Crystal & System & Functional & Remark & ¹⁷O quadrupole coupling C_Q (eQV_zz/h) [MHz] & Quadrupolar asymmetry \\
\hline
a-InGaZnO$_4$ & O atom (bonded to 1 In, 1 Ga and 1 Zn; 2.82 Å from the defect) at an O vacancy (charge 0; the missing O was bonded to 1 In, 1 Ga and 1 Zn; nearest metals In at 1.6 Å, Ga at 1.6 Å, Zn at 2.7 Å, Zn at 3.1 Å and Ga at 3.4 Å) & r2SCAN meta-GGA & such values missed their lab check; a learned potential made the glass & 4.89 & 0.54 \\